DFT results

the reaction RuCp2* → Ru(cyclo[CCHCHCHCH])(Cp)* + H* on Ru(10-15) precovered with 8.9 CO per nm² (1.69 nm² surface supercell) was studied in harmonic transition-state theory on r2SCAN+rVV10//rev-vdW-DF2 (remark: the same calculation in rev-vdW-DF2 missed its lab check on clean surfaces' barriers; an adsorbate's ring lies on the surface, and has nearly left its metal; may be too fast, as any rise to the separated fragments isn't counted), where its log10 of the forward rate constant in s⁻¹ at 200 °C equals 3.1, its log10 of the forward rate constant in s⁻¹ at 300 °C equals 4.9 and its log10 of the forward rate constant in s⁻¹ at 400 °C equals 6.2.

Within RPBE ΔSCF on r2SCAN+rVV10 geometries, a surface Al atom (bonded to 9 Al, and to Cu of the adsorbate; 0.1 Å below the adsorbate-free surface's top heavy atom; one of 3 alike) beside the adsorbed product of the step Cu(acac)2 → Cu(acac)* + acac* on bare Al(111) (coverage 0.91 per nm²) (remark: its lab check passed, but had no case like this; the product may have lower forms) is found to have an Al 2p3/2 core-level binding energy (CLBE, Fermi-level reference, aligned to one measured peak) of 72.48 eV and an aluminum 2p3/2 core-electron binding energy shift (ΔCEBE) from the same level in the substrate of -0.17 eV.

Within DD-r2SCAN, the Pt-O pair (Pt<sub>Si</sub>–O<sub>i</sub>) in Si-I (spin-polarized, total moment 1 μB at charge state +1 and 0 μB at charge state 0) is found to have a generalised configuration coordinate offset ΔQ between the +1 and 0 charge states of 1.63 amu^½ Å and a largest single-atom relaxation between charge states +1 and 0 of 0.09 Å.

The ligand transfer O* + SiF4 → O-SiF3* + F*, which hands F to a top Ti atom (originally bonded to 5 O) on bare rutile TiO2(110) (1.15 nm² cell) was studied in rev-vdW-DF2//r2SCAN+rVV10 (remark: not checked against measurements; sensitive to the slab's thickness), where its intrinsic activation energy (relative to the adsorbed reactant) equals 0.41 eV, its relative energy of the transition state, with the separated reactants as zero equals -0.07 eV, its barrier height for the reverse reaction equals 1.25 eV and its maximum energy climb along the reaction path, from any state to a later one equals 0.41 eV.

O interstitial in amorphous In-Zn-O (In:Zn = 2:1) (at a site where it rests at charge 0 as a peroxide ion, with O bonded to In at 2.21 Å, In at 2.27 Å, In at 2.27 Å, and O bonded to In at 2.09 Å, In at 2.36 Å, In at 2.64 Å, Fermi level at the conduction band minimum, against ½O2) was studied in DD-PBE0 (remark: a learned potential made the glass; not checked against measurements, and a related check on crystals missed; one site in one model; includes a lasting rearrangement of the glass), where its formation energy at charge -2 equals -1.13 eV.

Sc(acac)3 adsorbed on Al/Sc-terminated Al3Sc(111) precovered with 3.4 C2H5 per nm² (2.03 nm² cell, acac: acetylacetonate) was studied in rev-vdW-DF2 (remark: this method missed its lab check on clean surfaces; the layer rearranges into a higher form than its reference, and a lower one may exist), where its adsorption energy ΔE<sub>ads</sub> (exothermic negative) equals -1.43 eV and its shift in adsorption energy vs. the clean surface (positive if weaker) equals 1.48 eV.

Within RPBE//rev-vdW-DF2, Rh(CH<sub>2</sub>CHCH<sub>2</sub>)(CO)<sub>2</sub>* + O* -> Rh(CH<sub>2</sub>CHCH<sub>2</sub>)(CO)* + CO<sub>2</sub>* on Rh (100) (remark: this method puts whole depositions too far uphill) is found to have a ΔE<sub>r</sub> (each adsorbed species calculated separately) of 0.51 eV.

Within r2SCAN meta-GGA, fcc Cu Σ27 (115)[1-10] STGB with Ta (taking the place of copper atoms, 1.0 solute atoms per square nanometre) (remark: may depend on the cell's size) is found to have a d<sub>min</sub>(Ta-Cu) of 2.56 Å, a q<sub>Bader</sub>(Ta solute) of 1.20 e and an expansion normal to the boundary relative to the clean boundary of 0.04 Å.

H_i close to the Ge(111)–GeO<sub>2</sub> boundary (within amorphous GeO<sub>2</sub>, 5.8 Å off interface 1, attached to 1 O in charge state q = +1, to 1 O in charge state q = -1) was studied in TASK (remark: one site in one model; a metastable level in HSE06; includes a wider rearrangement of the stack; the H stays a proton, with its electrons on the stack's own atoms; its depth differs with its charge; the same calculation in HSE06 missed its lab check), where its (+1/0) charge transition level above the Ge VBM equals 0.60 eV.

Within harmonic transition-state theory on RPBE//rev-vdW-DF2, the reaction Zr(MeCp)2(CH3)* → Zr(MeCp)(CH3)* + (MeCp)* on Al-terminated D023-ZrAl3(110) (remark: the barrier may be far too high, as the path may not begin at the reactant's lowest pose; an earlier saddle may be higher) is found to have a log10 of the forward rate constant in s⁻¹ at 200 °C of 2.9, a log10 of the forward rate constant in s⁻¹ at 300 °C of 4.8, a log10 of the forward rate constant in s⁻¹ at 400 °C of 6.2 and a log10 of the reverse rate constant in s⁻¹ at 300 °C, per site at unit coverages of -0.5.

a (111) superlattice of perovskite CaTiO3 and CaHfO3 (2 and 2 cation planes in turn, stress-free, space group Pc, pseudocubic axes a ≤ b ≤ c) was studied in DFT (PBEsol) (remark: the same calculation in PBEsol on the r2SCAN+rVV10 structure missed its lab check), where its electronic contribution to the permittivity along a equals 5.23, its bb component of the electronic dielectric tensor equals 5.27 and its high-frequency relative permittivity parallel to the c axis equals 5.27.

Within r2SCAN meta-GGA, the Cl-La pair (ClO–LaAl) in sapphire (Al<sub>2</sub>O<sub>3</sub>) (in the q = +1 charge state) is found to have an atoms-in-molecules (AIM) charge of one oxygen atom 4.0 Å from the defect's center of -1.67 e, an atoms-in-molecules (AIM) charge of one oxygen atom 4.9 Å from the defect's center of -1.67 e, an atoms-in-molecules (AIM) charge of one oxygen atom 5.4 Å from the defect's center of -1.68 e and an atoms-in-molecules (AIM) charge of one oxygen atom 5.8 Å from the defect's center of -1.68 e.

Within rev-vdW-DF2, S diffusion along the coherent interface of Cu(111) with two sheets of h-BN (coincidence-site match of 1:1 surface cells, θ = 0°, BN strain 0.7%, 0.7%) (remark: the same calculation in r2SCAN missed its lab check; an idealized interface) is found to have a S_Cu–V_Cu pair migration barrier along [-101] of 0.48 eV, a S_Cu–V_Cu pair migration barrier along [1-21] of 0.48 eV, a sulfur interstitial or interstitialcy migration barrier in the [-101] direction of 0.08 eV and a sulfur interstitial or interstitialcy migration barrier in the [1-21] direction of 0.08 eV.

Within r2SCAN+rVV10 on rev-vdW-DF2 geometries, an ordered monolayer of the phosphonic acid C6H2F5O3P (R-PO(OH)2 → RPO3H* + H*, R = pentafluorophenyl, H* on a surface anion) on clean (10-10) facet of GaN (Γ = 4.06 molecules nm⁻², 2/cell) (remark: not checked against measurements; protons moved, so the layer isn't quite the equation's product) is found to have a SAM formation energy per molecule vs the unfunctionalized surface and gas-phase precursor (negative if exothermic) of -5.03 eV.

Within r2SCAN+rVV10, the reaction NH* → N* + H* (decomposition of an adsorbed fragment; the group's H moves to a surface Ge atom that is bonded to its site) bridging neighbouring atoms of two dimers in one row (Si and Si) on otherwise clean Si<sub>0.5</sub>Ge<sub>0.5</sub>(001)(2×1) of an unrelaxed epilayer lattice-locked to silicon, −2.0% biaxial strain (surface cell area 2.36 nm²) (remark: one random arrangement of the alloy; the surface rearranged as it relaxed) is found to have a ZPE correction to the barrier of -0.17 eV and a zero-point energy correction to the reaction energy of -0.09 eV.

Within ωB97M-V//r2SCAN+rVV10, the reaction O-AlMe2* + O3 → O-AlMe(OOOMe)* (oxidant's insertion; following O-H* + AlMe3 → O-AlMe2* + CH4; the grafted Al is bonded to one O and one OH of the surface) on α-cristobalite SiO2(101) with 4.9 single silanols per nm² (1.63 nm² cell) (remark: not checked against measurements; a barrierless path may exist; a lower path may exist; one determinant describes ozone poorly; the surface has already gained unpaired spins) is found to have an activation barrier from the adsorbed state of -0.09 eV and an overall barrier height, largest energy difference between any state and a later, higher one of 0.00 eV.